{"compound": "CoNi3", "space_group": "I4/mmm", "method": "LDA", "magneto-crystalline anisotropy energy (MAE) per volume (positive values favour an easy axis) [MJ/m³]": 0.459, "orbital magnetic moment of the most magnetic element [Bohr magnetons]": 0.071, "VRH Poisson's ratio": 0.290, "longitudinal wave velocity of the polycrystalline aggregate [km/s]": 6.633, "polycrystalline transverse sound velocity [km/s]": 3.609, "Debye temperature from elastic constants [K]": 555.8}
{"compound": "ZrFe2In", "space_group": "P4/mmm", "method": "LDA", "magneto-crystalline anisotropy energy (MAE) per volume (positive values favour an easy axis) [MJ/m³]": -0.202, "orbital magnetic moment of the most magnetic element [Bohr magnetons]": 0.027, "VRH Poisson's ratio": 0.307, "longitudinal wave velocity of the polycrystalline aggregate [km/s]": 5.572, "polycrystalline transverse sound velocity [km/s]": 2.942, "Debye temperature from elastic constants [K]": 403.0}